HSE run on Zn4Er8Ba5O21 (space group I4/m) (remark: 4f levels left out) finished: calculated band gap = 4.93 eV